ordered MgSn0.5Si0.5N2 (Pc); PBE; electron band mass 0.26 m_e
ordered YAl2.5In0.5N4 (R-3m); PBEsol; electron band mass 0.43 m_e
ordered AgI0.75Br0.25 (Pm-3m); vdW-DF2; electron band mass 0.22 m_e
HgSbSe2S, sheet; GLLB-SC; electron band mass 0.27 m_e
ordered Ba1.5Sr0.5OI2 (Cm); PBE+D3; electron band mass 0.33 m_e
Al8N2As4SbP (Fmm2); PBEsol; electron band mass 0.12 m_e
ordered Ba0.25Sr0.75Cl2 (Pm-3m); PBEsol; electron band mass 0.58 m_e
ordered W0.25Mo0.75TeS0.25Se0.75 (Pm); rev-vdW-DF2; electron band mass 0.86 m_e
rhombohedral boron nitride; r²SCAN+rVV10; electron band mass 0.49 m_e
AlScO3 (C2/m); PBE; electron band mass 1.39 m_e
Zr2SnPtS8 (C2/m); r²SCAN+D3(BJ); electron band mass 0.53 m_e
Al6As2PSb3 (P31m); PBE (remark: doubtful: the gap is so narrow that the bands may be inverted); electron band mass 0.11 m_e